{"formula": "adsorbate-free Ru (0001) facet", "case": "surface Ru atom (bonded to 9 Ru, and to Mg of the adsorbate; 0.1 Å below the adsorbate-free surface's top heavy atom; one of 2 alike) beside intact adsorbed MgCp2, coverage = 0.99/nm2", "xc": "r²SCAN on r²SCAN+rVV10 geometries", "remark": "partly dissociated, with a bond stretched by over 18%", "Bader charge of Ru (ground state) [e]": -0.34, "Bader charge of Ru (with the core hole, counting its charge) [e]": -0.59}
{"formula": "pristine RuAl(110)", "case": "surface Ru atom (bonded to H, 6 Al and 4 Ru, and to C and Ga of the adsorbate; 0.2 Å above the adsorbate-free surface's top heavy atom) beside intact adsorbed GaEt3, coverage = 1.00/nm2", "xc": "r²SCAN on r²SCAN+rVV10 geometries", "remark": "partly dissociated, with a bond stretched by over 18%; at best metastable, as a reacted form is lower", "Bader charge of Ru (ground state) [e]": -1.58, "Bader charge of Ru (with the core hole, counting its charge) [e]": -1.42}
{"formula": "cubic gallium arsenide", "case": "Ru interstitial, charge +2, atom: Ru with 4 Ga at 2.61 to 2.62 Å and 6 As at 2.79 to 2.80 Å, part of the defect", "xc": "DFT-r2SCAN", "Bader charge of Ru (ground state) [e]": 0.09}
{"formula": "tungsten disilicide (WSi2)", "sg": "I4/mmm", "case": "interstitial Ru diffusion", "xc": "DFT-r2SCAN", "Bader charge of Ru (in the lowest state) [e]": -2.77, "magnetic moment of Ru (in the lowest state) [μB]": 0.0, "relaxation volume (in the lowest state) [Å³]": 26.5, "shortest Ru-Si distance (in the lowest state) [Å]": 2.14, "shortest Ru-W distance (in the lowest state) [Å]": 2.66}